[LAK on r2SCAN geometries] non-crystalline Ga-Zn oxide of metal composition Ga:Zn = 5:1, O atom (neighbours Ga at 1.81 Å (which has 4 O), Ga at 1.90 Å (3 O), Ga at 1.97 Å (5 O); 3.77 Å from the defect) at an O vacancy holding one H (charge 0; as H on metal; the missing O was bonded to 3 Ga; nearest metals Ga at 1.8 Å, Ga at 1.9 Å, Ga at 2.8 Å, Ga at 2.9 Å and Zn at 3.4 Å) (remark: not checked against measurements; a learned potential made the glass; the structure isn't a minimum in HSE06; this form is never the stable one in HSE06): ¹⁷O isotropic hyperfine coupling constant = -86.0 MHz, smallest-magnitude principal component of the oxygen-17 hyperfine interaction = -70.0 MHz, ¹⁷O hyperfine principal value (intermediate in magnitude) = -71.0 MHz, ¹⁷O hyperfine coupling Azz (largest-magnitude principal value) = -116 MHz
[r²SCAN] non-crystalline Ga-Zn oxide of metal composition Ga:Zn = 1:1, O atom (neighbours Ga at 1.86 Å (which has 4 O), Ga at 1.87 Å (4 O), Zn at 2.01 Å (4 O); 2.56 Å from the defect) at interstitial H (charge 0; as H on metal; nearest metals Zn at 1.7 Å, Zn at 2.0 Å, Ga at 3.0 Å, Ga at 3.1 Å and Ga at 3.1 Å) (remark: a learned potential made the glass; this form is never the stable one in HSE06): ¹⁷O isotropic hyperfine coupling constant = -53.0 MHz, smallest-magnitude principal component of the oxygen-17 hyperfine interaction = -36.8 MHz, ¹⁷O hyperfine principal value (intermediate in magnitude) = -36.9 MHz, ¹⁷O hyperfine coupling Azz (largest-magnitude principal value) = -85.2 MHz
[r²SCAN] amorphous indium gallium zinc oxide with an atomic ratio of In:Ga:Zn = 2:1:1, O atom (neighbours Ga at 1.81 Å (which has 3 O), In at 2.11 Å (5 O), In at 2.16 Å (7 O); 2.25 Å from the defect) at an O vacancy holding one H (charge 0; as H on metal; the missing O was bonded to 3 In and 1 Ga; nearest metals In at 1.8 Å, In at 2.4 Å, Ga at 2.5 Å, In at 3.5 Å and In at 3.6 Å) (remark: not checked against measurements; a learned potential made the glass; this form is never the stable one in HSE06): ¹⁷O isotropic hyperfine coupling constant = -39.1 MHz, smallest-magnitude principal component of the oxygen-17 hyperfine interaction = -21.9 MHz, ¹⁷O hyperfine principal value (intermediate in magnitude) = -22.7 MHz, ¹⁷O hyperfine coupling Azz (largest-magnitude principal value) = -72.6 MHz
[r²SCAN] amorphous indium gallium zinc oxide with an atomic ratio of In:Ga:Zn = 5:1:6, O atom (neighbours Zn at 2.03 Å (which has 4 O), In at 2.14 Å (3 O), In at 2.17 Å (5 O), In at 2.21 Å (6 O); 3.26 Å from the defect) at an O vacancy holding one H (charge 0; as H on metal; the missing O was bonded to 2 In and 2 Zn; nearest metals In at 2.0 Å, Zn at 2.0 Å, In at 2.2 Å, Zn at 2.7 Å and Ga at 3.6 Å) (remark: not checked against measurements; a learned potential made the glass; this form is never the stable one in HSE06): ¹⁷O isotropic hyperfine coupling constant = -43.6 MHz, smallest-magnitude principal component of the oxygen-17 hyperfine interaction = -34.8 MHz, ¹⁷O hyperfine principal value (intermediate in magnitude) = -34.9 MHz, ¹⁷O hyperfine coupling Azz (largest-magnitude principal value) = -61.1 MHz
[HSE06 on r2SCAN geometries] amorphous indium gallium zinc oxide with an atomic ratio of In:Ga:Zn = 1:4:1, O atom (neighbours Ga at 1.84 Å (which has 3 O), Ga at 1.84 Å (4 O), Ga at 2.06 Å (5 O); 2.89 Å from the defect) at an O vacancy (charge +1; the missing O was bonded to 1 In and 2 Ga; nearest metals Ga at 1.5 Å, Ga at 1.8 Å, In at 2.2 Å, Ga at 3.4 Å and In at 3.4 Å) (remark: not checked against measurements; a learned potential made the glass; this form is never the stable one in HSE06): ¹⁷O isotropic hyperfine coupling constant = -47.9 MHz, smallest-magnitude principal component of the oxygen-17 hyperfine interaction = -37.9 MHz, ¹⁷O hyperfine principal value (intermediate in magnitude) = -38.7 MHz, ¹⁷O hyperfine coupling Azz (largest-magnitude principal value) = -66.9 MHz
[LAK on r2SCAN geometries] amorphous InGaZnO4 with a low mass density of 5.53 g cm⁻³, O atom (neighbours In at 2.07 Å (which has 5 O), In at 2.13 Å (6 O), In at 2.18 Å (6 O); 2.93 Å from the defect) at an O vacancy (charge +1; the missing O was bonded to 3 In and 1 Ga; nearest metals Ga at 1.8 Å, In at 2.3 Å, In at 2.5 Å, In at 2.7 Å and Ga at 3.3 Å) (remark: not checked against measurements; a learned potential made the glass; this form is never the stable one in HSE06): ¹⁷O isotropic hyperfine coupling constant = -69.1 MHz, smallest-magnitude principal component of the oxygen-17 hyperfine interaction = -58.2 MHz, ¹⁷O hyperfine principal value (intermediate in magnitude) = -59.1 MHz, ¹⁷O hyperfine coupling Azz (largest-magnitude principal value) = -89.9 MHz
[HSE06 on r2SCAN geometries] amorphous indium gallium zinc oxide with an atomic ratio of In:Ga:Zn = 1:2:1, O atom (neighbours Zn at 1.92 Å (which has 4 O), In at 2.05 Å (5 O), In at 2.09 Å (5 O); 3.07 Å from the defect) at an O vacancy (charge +1; the missing O was bonded to 2 In, 1 Ga and 1 Zn; nearest metals Zn at 2.1 Å, In at 2.2 Å, In at 2.3 Å, Ga at 2.5 Å and In at 3.3 Å) (remark: not checked against measurements; a learned potential made the glass; this form is never the stable one in HSE06): ¹⁷O isotropic hyperfine coupling constant = -41.8 MHz, smallest-magnitude principal component of the oxygen-17 hyperfine interaction = -34.3 MHz, ¹⁷O hyperfine principal value (intermediate in magnitude) = -34.8 MHz, ¹⁷O hyperfine coupling Azz (largest-magnitude principal value) = -56.3 MHz
[LAK on r2SCAN geometries] amorphous In-Ga-Zn oxide (In:Ga:Zn = 1:3:2), O atom (neighbours Ga at 1.81 Å (which has 4 O), Ga at 1.84 Å (4 O), Zn at 1.97 Å (4 O); 2.55 Å from the defect) at interstitial H (charge 0; as H on metal; nearest metals Zn at 1.7 Å, Ga at 2.8 Å, Ga at 2.8 Å, Zn at 3.0 Å and Zn at 3.1 Å) (remark: a learned potential made the glass; the structure isn't a minimum in HSE06; this form is never the stable one in HSE06): ¹⁷O isotropic hyperfine coupling constant = -56.8 MHz, smallest-magnitude principal component of the oxygen-17 hyperfine interaction = -48.0 MHz, ¹⁷O hyperfine principal value (intermediate in magnitude) = -48.1 MHz, ¹⁷O hyperfine coupling Azz (largest-magnitude principal value) = -74.3 MHz
[HSE06 on r2SCAN geometries] non-crystalline In-Zn oxide of metal composition In:Zn = 2:1, O atom (neighbours Zn at 1.86 Å (which has 4 O), Zn at 1.95 Å (4 O), In at 2.19 Å (6 O); 2.4 Å from the defect) at interstitial H (charge 0; as H on metal; nearest metals Zn at 1.7 Å, In at 2.1 Å, Zn at 3.0 Å, Zn at 3.3 Å and In at 3.4 Å) (remark: a learned potential made the glass; the structure isn't a minimum in HSE06; this form is never the stable one in HSE06): ¹⁷O isotropic hyperfine coupling constant = -38.0 MHz, smallest-magnitude principal component of the oxygen-17 hyperfine interaction = -9.0 MHz, ¹⁷O hyperfine principal value (intermediate in magnitude) = -10.0 MHz, ¹⁷O hyperfine coupling Azz (largest-magnitude principal value) = -95.0 MHz
[r²SCAN] amorphous indium gallium zinc oxide with an atomic ratio of In:Ga:Zn = 4:2:3, O atom (neighbours Ga at 1.86 Å (which has 3 O), In at 2.10 Å (5 O), In at 2.32 Å (5 O), In at 2.54 Å (6 O); 2.24 Å from the defect) at an O vacancy (charge +1; the missing O was bonded to 2 In and 1 Ga; nearest metals Ga at 1.7 Å, In at 2.0 Å, In at 2.1 Å, In at 3.1 Å and Ga at 3.2 Å) (remark: not checked against measurements; a learned potential made the glass; this form is never the stable one in HSE06): ¹⁷O isotropic hyperfine coupling constant = -69.4 MHz, smallest-magnitude principal component of the oxygen-17 hyperfine interaction = -59.9 MHz, ¹⁷O hyperfine principal value (intermediate in magnitude) = -60.6 MHz, ¹⁷O hyperfine coupling Azz (largest-magnitude principal value) = -87.8 MHz
[LAK on r2SCAN geometries] non-crystalline Ga-Zn oxide of metal composition Ga:Zn = 2:1, O atom (neighbours Ga at 1.81 Å (which has 4 O), Ga at 1.90 Å (4 O), Ga at 2.14 Å (5 O); 2.38 Å from the defect) at an O vacancy (charge +1; the missing O was bonded to 2 Ga and 1 Zn; nearest metals Zn at 1.6 Å, Ga at 1.7 Å, Ga at 3.1 Å, Ga at 3.3 Å and Ga at 3.3 Å) (remark: not checked against measurements; a learned potential made the glass; this form is never the stable one in HSE06): ¹⁷O isotropic hyperfine coupling constant = -51.0 MHz, smallest-magnitude principal component of the oxygen-17 hyperfine interaction = -37.9 MHz, ¹⁷O hyperfine principal value (intermediate in magnitude) = -38.2 MHz, ¹⁷O hyperfine coupling Azz (largest-magnitude principal value) = -77.0 MHz
[HSE06 on r2SCAN geometries] non-crystalline In-Ga oxide of metal composition In:Ga = 2:1, O atom (neighbours In at 2.06 Å (which has 5 O), In at 2.20 Å (6 O), In at 2.27 Å (6 O); 3.36 Å from the defect) at an O vacancy (charge +1; the missing O was bonded to 4 In; nearest metals In at 2.1 Å, In at 2.1 Å, In at 2.4 Å, In at 2.4 Å and Ga at 3.8 Å) (remark: not checked against measurements; a learned potential made the glass; it may ionize in a larger cell): ¹⁷O isotropic hyperfine coupling constant = -36.3 MHz, smallest-magnitude principal component of the oxygen-17 hyperfine interaction = -26.1 MHz, ¹⁷O hyperfine principal value (intermediate in magnitude) = -26.3 MHz, ¹⁷O hyperfine coupling Azz (largest-magnitude principal value) = -56.6 MHz
[LAK on r2SCAN geometries] non-crystalline In-Ga oxide of metal composition In:Ga = 1:2, O atom (neighbours Ga at 1.83 Å (which has 4 O), Ga at 1.87 Å (3 O), Ga at 1.92 Å (4 O); 3.03 Å from the defect) at an O vacancy (charge +1; the missing O was bonded to 2 In and 2 Ga; nearest metals Ga at 1.8 Å, In at 2.1 Å, In at 2.2 Å, Ga at 2.5 Å and Ga at 3.8 Å) (remark: not checked against measurements; a learned potential made the glass; this form is never the stable one in HSE06): ¹⁷O isotropic hyperfine coupling constant = -41.6 MHz, smallest-magnitude principal component of the oxygen-17 hyperfine interaction = -26.9 MHz, ¹⁷O hyperfine principal value (intermediate in magnitude) = -27.2 MHz, ¹⁷O hyperfine coupling Azz (largest-magnitude principal value) = -70.6 MHz
[LAK on r2SCAN geometries] Ga2O3 with an amorphous structure, O atom (neighbours Ga at 1.84 Å (which has 4 O), Ga at 1.95 Å (4 O), Ga at 2.06 Å (5 O); 3.09 Å from the defect) at an O vacancy holding one H (charge 0; as H on metal; the missing O was bonded to 3 Ga; nearest metals Ga at 1.6 Å, Ga at 2.0 Å, Ga at 2.1 Å, Ga at 3.3 Å and Ga at 3.4 Å) (remark: not checked against measurements; a learned potential made the glass; this form is never the stable one in HSE06): ¹⁷O isotropic hyperfine coupling constant = -55.8 MHz, smallest-magnitude principal component of the oxygen-17 hyperfine interaction = -47.9 MHz, ¹⁷O hyperfine principal value (intermediate in magnitude) = -48.1 MHz, ¹⁷O hyperfine coupling Azz (largest-magnitude principal value) = -71.3 MHz
[HSE06 on r2SCAN geometries] non-crystalline In-Ga oxide of metal composition In:Ga = 1:5, O atom (neighbours Ga at 1.82 Å (which has 4 O), Ga at 1.87 Å (3 O), Ga at 2.03 Å (5 O); 3.07 Å from the defect) at an O vacancy (charge +1; the missing O was bonded to 3 Ga; nearest metals Ga at 1.7 Å, Ga at 1.9 Å, Ga at 2.3 Å, In at 3.5 Å and Ga at 3.7 Å) (remark: not checked against measurements; a learned potential made the glass; this form is never the stable one in HSE06): ¹⁷O isotropic hyperfine coupling constant = -25.9 MHz, smallest-magnitude principal component of the oxygen-17 hyperfine interaction = -12.5 MHz, ¹⁷O hyperfine principal value (intermediate in magnitude) = -12.9 MHz, ¹⁷O hyperfine coupling Azz (largest-magnitude principal value) = -52.3 MHz
[LAK on r2SCAN geometries] amorphous In-Ga-Zn oxide (In:Ga:Zn = 1:3:6), O atom (neighbours Ga at 1.84 Å (which has 4 O), Zn at 1.88 Å (3 O), Zn at 1.97 Å (5 O); 2.45 Å from the defect) at interstitial H (charge 0; as H on metal; nearest metals Zn at 1.7 Å, Zn at 1.7 Å, Ga at 2.8 Å, Zn at 2.8 Å and Zn at 3.1 Å) (remark: a learned potential made the glass; the structure isn't a minimum in HSE06; this form is never the stable one in HSE06): ¹⁷O isotropic hyperfine coupling constant = -27.9 MHz, smallest-magnitude principal component of the oxygen-17 hyperfine interaction = -8.2 MHz, ¹⁷O hyperfine principal value (intermediate in magnitude) = -8.6 MHz, ¹⁷O hyperfine coupling Azz (largest-magnitude principal value) = -67.1 MHz
[HSE06 on r2SCAN geometries] amorphous indium gallium zinc oxide with an atomic ratio of In:Ga:Zn = 3:2:1, O atom (neighbours Ga at 1.93 Å (which has 4 O), In at 2.25 Å (6 O), Zn at 2.25 Å (5 O), In at 2.32 Å (5 O), In at 2.55 Å (6 O); 2.96 Å from the defect) at an O vacancy (charge +1; the missing O was bonded to 1 In, 1 Ga and 1 Zn; nearest metals In at 2.2 Å, Ga at 2.5 Å, Zn at 2.6 Å, Zn at 2.7 Å and In at 3.4 Å) (remark: not checked against measurements; a learned potential made the glass; it may ionize in a larger cell; this form is never the stable one in HSE06): ¹⁷O isotropic hyperfine coupling constant = -136 MHz, smallest-magnitude principal component of the oxygen-17 hyperfine interaction = -131 MHz, ¹⁷O hyperfine principal value (intermediate in magnitude) = -132 MHz, ¹⁷O hyperfine coupling Azz (largest-magnitude principal value) = -145 MHz
[HSE06 on r2SCAN geometries] non-crystalline Ga-Zn oxide of metal composition Ga:Zn = 1:2, O atom (neighbours Ga at 1.95 Å (which has 4 O), Ga at 1.96 Å (3 O), Zn at 1.97 Å (4 O), Zn at 2.15 Å (4 O); 1.69 Å from the defect) at an O vacancy holding one H (charge 0; as H on metal; the missing O was bonded to 3 Ga; nearest metals Ga at 1.7 Å, Ga at 1.9 Å, Ga at 2.1 Å, Zn at 2.6 Å and Zn at 3.4 Å) (remark: not checked against measurements; a learned potential made the glass; it may ionize in a larger cell; this form is never the stable one in HSE06): ¹⁷O isotropic hyperfine coupling constant = -76.0 MHz, smallest-magnitude principal component of the oxygen-17 hyperfine interaction = -65.2 MHz, ¹⁷O hyperfine principal value (intermediate in magnitude) = -65.9 MHz, ¹⁷O hyperfine coupling Azz (largest-magnitude principal value) = -96.8 MHz
[r²SCAN] amorphous indium gallium zinc oxide with an atomic ratio of In:Ga:Zn = 1:1:2, O atom (neighbours In at 2.14 Å (which has 4 O), In at 2.28 Å (6 O), In at 2.32 Å (5 O), In at 2.32 Å (6 O); 2.75 Å from the defect) at an O vacancy (charge +1; the missing O was bonded to 2 In and 2 Zn; nearest metals Zn at 2.0 Å, In at 2.1 Å, In at 2.3 Å, Zn at 2.5 Å and In at 3.2 Å) (remark: not checked against measurements; a learned potential made the glass; this form is never the stable one in HSE06): ¹⁷O isotropic hyperfine coupling constant = -58.9 MHz, smallest-magnitude principal component of the oxygen-17 hyperfine interaction = -50.0 MHz, ¹⁷O hyperfine principal value (intermediate in magnitude) = -50.7 MHz, ¹⁷O hyperfine coupling Azz (largest-magnitude principal value) = -76.0 MHz
[r²SCAN] non-crystalline In-Zn oxide of metal composition In:Zn = 1:1, O atom (neighbours Zn at 2.01 Å (which has 4 O), Zn at 2.03 Å (4 O), Zn at 2.09 Å (4 O), In at 2.24 Å (5 O); 2.35 Å from the defect) at interstitial H (charge 0; as H on metal; nearest metals Zn at 1.8 Å, Zn at 1.8 Å, Zn at 2.9 Å, Zn at 3.1 Å and In at 3.6 Å) (remark: a learned potential made the glass; this form is never the stable one in HSE06): ¹⁷O isotropic hyperfine coupling constant = -52.0 MHz, smallest-magnitude principal component of the oxygen-17 hyperfine interaction = -18.0 MHz, ¹⁷O hyperfine principal value (intermediate in magnitude) = -19.0 MHz, ¹⁷O hyperfine coupling Azz (largest-magnitude principal value) = -120 MHz
[LAK on r2SCAN geometries] amorphous In-Ga-Zn oxide (In:Ga:Zn = 1:1:4), O atom (neighbours Ga at 1.90 Å (which has 3 O), In at 2.10 Å (4 O), In at 2.20 Å (6 O), Zn at 2.24 Å (4 O); 2.75 Å from the defect) at an O vacancy (charge +1; the missing O was bonded to 1 In, 1 Ga and 1 Zn; nearest metals Ga at 1.7 Å, In at 2.1 Å, Zn at 2.4 Å, In at 3.5 Å and In at 3.5 Å) (remark: not checked against measurements; a learned potential made the glass; it may ionize in a larger cell; this form is never the stable one in HSE06): ¹⁷O isotropic hyperfine coupling constant = -53.8 MHz, smallest-magnitude principal component of the oxygen-17 hyperfine interaction = -45.6 MHz, ¹⁷O hyperfine principal value (intermediate in magnitude) = -46.0 MHz, ¹⁷O hyperfine coupling Azz (largest-magnitude principal value) = -69.8 MHz
[LAK on r2SCAN geometries] non-crystalline In-Ga oxide of metal composition In:Ga = 1:1, O atom (neighbours Ga at 1.86 Å (which has 3 O), In at 2.20 Å (6 O), In at 2.21 Å (6 O), In at 2.40 Å (6 O); 3.1 Å from the defect) at an O vacancy (charge +1; the missing O was bonded to 1 In and 2 Ga; nearest metals Ga at 1.7 Å, In at 1.9 Å, Ga at 2.6 Å, Ga at 3.3 Å and In at 3.4 Å) (remark: not checked against measurements; a learned potential made the glass; this form is never the stable one in HSE06): ¹⁷O isotropic hyperfine coupling constant = -25.1 MHz, smallest-magnitude principal component of the oxygen-17 hyperfine interaction = -17.9 MHz, ¹⁷O hyperfine principal value (intermediate in magnitude) = -18.1 MHz, ¹⁷O hyperfine coupling Azz (largest-magnitude principal value) = -39.4 MHz
[r²SCAN] amorphous In-Zn oxide (In:Zn = 1:2), O atom (neighbours Zn at 1.91 Å (which has 4 O), Zn at 1.95 Å (3 O), Zn at 1.97 Å (4 O), Zn at 2.11 Å (4 O); 2.5 Å from the defect) at an O vacancy holding two H (charge +1; as two H on metals; the missing O was bonded to 1 In and 3 Zn; nearest metals Zn at 1.7 Å, In at 1.9 Å, Zn at 2.2 Å, Zn at 2.7 Å and In at 3.2 Å) (remark: a learned potential made the glass; this form is never the stable one in HSE06): ¹⁷O isotropic hyperfine coupling constant = -23.1 MHz, smallest-magnitude principal component of the oxygen-17 hyperfine interaction = -8.4 MHz, ¹⁷O hyperfine principal value (intermediate in magnitude) = -8.7 MHz, ¹⁷O hyperfine coupling Azz (largest-magnitude principal value) = -52.3 MHz
[HSE06 on r2SCAN geometries] amorphous In-Ga-Zn oxide (In:Ga:Zn = 3:1:2), O atom (neighbours Zn at 1.93 Å (which has 5 O), Zn at 1.97 Å (4 O), In at 2.13 Å (5 O), In at 2.17 Å (6 O); 2.39 Å from the defect) at interstitial H (charge 0; as H on metal; nearest metals Zn at 1.7 Å, In at 1.9 Å, In at 2.8 Å, Zn at 2.9 Å and Zn at 3.0 Å) (remark: a learned potential made the glass; the structure isn't a minimum in HSE06; this form is never the stable one in HSE06): ¹⁷O isotropic hyperfine coupling constant = -24.7 MHz, smallest-magnitude principal component of the oxygen-17 hyperfine interaction = -0.3 MHz, ¹⁷O hyperfine principal value (intermediate in magnitude) = -0.6 MHz, ¹⁷O hyperfine coupling Azz (largest-magnitude principal value) = -73.4 MHz
[HSE06 on r2SCAN geometries] amorphous indium gallium zinc oxide with an atomic ratio of In:Ga:Zn = 5:1:3, O atom (neighbours Ga at 1.82 Å (which has 3 O), In at 2.08 Å (5 O), In at 2.19 Å (6 O); 2.92 Å from the defect) at an O vacancy (charge +1; the missing O was bonded to 1 In, 1 Ga and 1 Zn; nearest metals Ga at 1.6 Å, Zn at 1.7 Å, In at 2.3 Å, Zn at 3.4 Å and In at 3.5 Å) (remark: not checked against measurements; a learned potential made the glass; it may ionize in a larger cell; this form is never the stable one in HSE06): ¹⁷O isotropic hyperfine coupling constant = -55.8 MHz, smallest-magnitude principal component of the oxygen-17 hyperfine interaction = -43.5 MHz, ¹⁷O hyperfine principal value (intermediate in magnitude) = -44.2 MHz, ¹⁷O hyperfine coupling Azz (largest-magnitude principal value) = -79.7 MHz